Computed values

Li2NaRbO2 (Pmn2_1, orthorhombic), -1.2% uniaxial strain parallel to [001] | PBE0@PBE | calculated band gap: 3.86 eV
GaAlSe3 (Cm) | PBEsol | effective mass of electrons: 0.18 m_0
CsHgSbSe3 (Cmc21), +2% biaxial strain in the (100) plane, other dimensions held | LDA | hole effective mass (harmonic mean over directions): 0.553 m_0 | energy difference ΔE with respect to the unstrained lattice: 3.339 meV/atom | mean biaxial stress (tension positive): 0.886 GPa
ZnS (P3m1) | LDA | calculated band gap: 1.38 eV [experiment: ZnS (zincblende, F-43m): band gap = 3.68 eV (300 K)]
Hg2MgN2 (P-3m1, trigonal) | PW91 | lowest optical-branch frequency at the BZ center (negative for an imaginary mode): 60.74 cm-1
Nb2O5 (Pmmn, orthorhombic), biaxially strained by +1.5% in the (010) plane | PBE | hole effective mass (harmonic mean over directions): 2.079 m_0
InYN2 (R-3m, rhombohedral) | mBJ | hole effective mass (harmonic mean over directions): 0.721 m_0
Ni3Pt2Fe5 (P2/m, monoclinic), under an applied pressure of 4 GPa | PBE | N(E) within ~0.2 eV of EF: 0.625 states/eV per atom | DOS spin polarization near EF: -34.05 % | largest on-site spin moment: 2.676 μB